First-principles data

Within ωB97X-D3(BJ), gaseous W(NO)⁻ (triplet, anion of: nitrosyltungsten) (remark: a ground state's spin is unsure) is found to have a d(W–N) of 1.737 Å.
Al on Sn's site in rutile SnO2 (space group P42/mnm) (charge -1, no free-carrier scattering, 1e20 defects/cm³) was studied in r²SCAN + T-matrix and Boltzmann transport (remark: this method missed its lab check on dopants that give free carriers), where its average inverse relaxation time for phonon-defect scattering at 1.5 THz (mass term only) equals 0.43 ns⁻¹, its average inverse relaxation time for phonon-defect scattering at 2 THz (mass term only) equals 1.4 ns⁻¹, its average inverse relaxation time for phonon-defect scattering at 3 THz (mass term only) equals 7.5 ns⁻¹, its average inverse relaxation time for phonon-defect scattering at 4 THz (mass term only) equals 27 ns⁻¹, its average inverse relaxation time for phonon-defect scattering at 6 THz (mass term only) equals 59 ns⁻¹ and its average inverse relaxation time for phonon-defect scattering at 8 THz (mass term only) equals 39 ns⁻¹.
An O atom (bonded to 1 In and 3 Zn; 2.92 Å from the defect) at an O vacancy holding one H (charge -1; as H on metal; the missing O was bonded to 2 In and 2 Zn; nearest metals In at 1.7 Å, Zn at 1.9 Å, Zn at 2.0 Å, Zn at 2.6 Å and Zn at 3.3 Å) in In-Ga-Zn oxide (amorphous, 1:1:2 metal atomic ratio) was studied in DFT (r2SCAN) (remark: such values missed their lab check; a learned potential made the glass; it may ionize in a larger cell; metals trap two of the electrons, and in HSE06 such forms are almost never as stable as charge +1; includes a lasting rearrangement of the glass), where its ¹⁷O quadrupole coupling constant (C_Q) equals 1.24 MHz and its EFG asymmetry parameter η equals 0.75.
Within PW6B95-D3(BJ)//ωB97X-D3(BJ), gaseous Ru(CH3O)Cl3 (remark: a ground state's spin is unsure) is found to have a S–T gap (E_triplet − E_singlet) of 16.8 kJ/mol and an energy of the quintet relative to the singlet of 25.1 kJ/mol.
LiLuSn intermetallic (space group P6_3mc) (r²SCAN geometry) was studied in DFT (r2SCAN), where its ⟨v_F⟩ equals 4.73 ×10⁵ m/s.
Within r²SCAN+rVV10//rev-vdW-DF2, the reaction CH2C(C)NCHC* → CHC(C)NCHC* + H* on Ni(111) (remark: the same calculation in rev-vdW-DF2 missed its lab check) is found to have a forward activation barrier from the adsorbed reactant of 0.73 eV.
Within DFT (PBEsol), BaMgSi (barium magnesium silicide) (space group P4/nmm) (r²SCAN geometry) is found to have a ⟨v_F⟩ of 4.55 ×10⁵ m/s.
Within r²SCAN with spin–orbit coupling, ScCuGe (scandium copper germanide) (space group P-62m) (r²SCAN geometry) is found to have a G/A (ballistic) across (0001) of 0.181 ×10¹⁵ S/m², a G/A (ballistic) across (10-10) of 0.102 ×10¹⁵ S/m², a G/A (ballistic) across (11-20) of 0.0985 ×10¹⁵ S/m² and a G/A (ballistic) across (10-11) of 0.162 ×10¹⁵ S/m².
Within optB88-vdW//rev-vdW-DF2, Al(CH3)3 adsorbed on W(110) (remark: the same calculation in rev-vdW-DF2 missed its lab check on binding energies; some starts fell apart, so it may be short-lived) is found to have an adsorption free energy in the harmonic approximation at 200 °C and 10 Pa of -0.31 eV, an adsorption free energy in the harmonic approximation at 300 °C and 10 Pa of -0.01 eV and an adsorption free energy in the harmonic approximation at 400 °C and 10 Pa of 0.29 eV.
the first intermediate in the aqueous cleavage of the Si-N bond of Si(NH2)3-NHBH2 (a cluster model of SiBN) by acid hydrolysis with H3O⁺ (3 further explicit waters, etchant at 1 mol/L, associative path; at this point: adduct) was studied in ωB97M-V/SMD//B3LYP-D4, where its Wiberg index of the scissile Si–N bond to the leaving group equals 0.66, its IAO-derived charge of the silicon center equals 1.73 e, its net atomic charge of the leaving N from IAO population analysis equals -0.94 e and its Wiberg bond order of the new Si–O bond equals 0.41.
gaseous MeCpH (name: 1-methylcyclopentadiene) was studied in B2GP-PLYP-D3(BJ)//ωB97X-D3(BJ), where its vertical ionization energy equals 8.14 eV and its ionization energy (adiabatic) equals 7.91 eV.
the gas-phase reaction SiCl4(thf) → SiCl4 + THF (thf: tetrahydrofuran) was studied in r²SCAN-D4//PBE0-D3(BJ) (remark: not checked against measurements; a ligand is only loosely held), where its bond dissociation enthalpy at 298 K equals 13.4 kJ/mol.
an O vacancy near the interface of amorphous Al2O3 on bixbyite In2O3(001) (4.7 Å into the bixbyite In2O3 from interface 1, at a site bonded to 4 In) was studied in hybrid DFT (HSE06) (remark: one site in one model; one charge is only metastable; this method missed its lab check), where its vertical level above valence band of bixbyite In2O3 (charge +1 to 0) equals 3.10 eV, its E_rel (q: +1 → 0, after the vertical transition) equals 0.38 eV, its vertical level above valence band of bixbyite In2O3 (charge 0 to +1) equals 2.02 eV, its E_rel (q: 0 → +1, after the vertical transition) equals 0.70 eV and its configuration coordinate displacement ΔQ for the +1/0 transition equals 3.4 amu^½ Å.
the reaction Al(N(CH3)2)(CH3O)* → Al(N(CH3)2)* + CH3O* on Al-terminated Al3Ta(110) was studied in optB88-vdW//rev-vdW-DF2 (remark: the same calculation in rev-vdW-DF2 missed its lab check), where its forward activation barrier from the adsorbed reactant equals 0.59 eV.
Substitutional Rh on the C site in 4H-carborundum (4H, C(k) site, q = +1, free-carrier scattering neglected, directionally averaged) was studied in PBEsol (partly with r²SCAN force constants) + T-matrix and Boltzmann transport (remark: the same calculation in r2SCAN missed its lab check on dopants that give free carriers; the defect's scattering is probably a little low; from a small supercell, whose images affect the defect strongly), where its k_L (300 K, defect conc. 1e17 cm⁻³) equals 419 W/mK, its k_L (300 K, defect conc. 1e18 cm⁻³) equals 384 W/mK, its 300 K lattice thermal conductivity at a defect density of 1E19 cm-3 equals 280 W/mK and its lattice heat conductivity for 1 × 10²⁰ defects per cubic centimetre at 300 K equals 124 W/mK.
Within ωB97M-V//ωB97X-D3(BJ), gaseous CoCl(CO)2 (name: dicarbonylchlorocobalt) is found to have a lowest-energy spin multiplicity of 3.